Formula & Case & Theory & Remark & Result \\
\hline
Hf(NMe2)4 adsorbed on bare GaAs(110) & not dissociated, surface concentration 0.74E14 cm-2 & r2SCAN+rVV10 & - & net Bader charge on the adsorbate 0.11 e; vacuum level shift on adsorption -1.26 eV \\
CH3NC(CH3)N on a ScSi(010) surface terminated by both Sc and Si atoms (indexed with c < a < b) & - & rev-vdW-DF2 & the program warned about an electronic state & net Bader charge on the adsorbate -1.25 e; work function change on adsorption (one adsorbate per 1.16 nm²) 0.17 eV; highest harmonic wavenumber of the adsorbate 3052 cm-1 \\
C2H6 on W(110) precovered with 0.5 ML O in threefold hollow sites, (2×1) cell & not dissociated, surface concentration 0.88E14 cm-2 & r2SCAN+rVV10 & - & net Bader charge on the adsorbate -0.01 e; work function change on adsorption -0.23 eV \\
Ti(NH3)I3 adsorbed on N/Ti-terminated TiN(100) & - & rev-vdW-DF2 & - & net Bader charge on the adsorbate -0.31 e; work function change on adsorption (one adsorbate per 1.07 nm²) 0.72 eV; highest harmonic wavenumber of the adsorbate 3374 cm-1 \\
CO on Mo(110) in the presence of 12.5 nm⁻² of preadsorbed CO & 1.12 nm² of surface per periodic cell & rev-vdW-DF2 & - & net Bader charge on the adsorbate -0.44 e; work function change on adsorption 0.39 eV; highest harmonic wavenumber of the adsorbate 1861 cm-1 \\
cyclo[C(CHCH)CHCHCHCH] adsorbed on Rh(211) & - & rev-vdW-DF2 & - & net Bader charge on the adsorbate -0.38 e; work function change on adsorption (one adsorbate per 1.07 nm²) -0.72 eV; highest harmonic wavenumber of the adsorbate 3112 cm-1 \\
CHCHC on the (111) surface of platinum & - & rev-vdW-DF2 & - & net Bader charge on the adsorbate -0.22 e; work function change on adsorption (one adsorbate per 1.29 nm²) -0.54 eV; highest harmonic wavenumber of the adsorbate 3048 cm-1 \\
C2 on the Al-terminated (001) surface of θ-phase CuAl2 & - & rev-vdW-DF2 & - & net Bader charge on the adsorbate -2.67 e; work function change on adsorption (one adsorbate per 1.46 nm²) 0.09 eV; highest harmonic wavenumber of the adsorbate 1193 cm-1 \\